Computed values

Q: What does r2SCAN+U give for Zn2Mn3O8 [R-3m, #166]?
A: The crystallographic density Dx is 5.20 g/cc.
In experiments on Zn2Mn3O8 (ordered spinel), the density is 5.06 g/cm³ (X-ray density).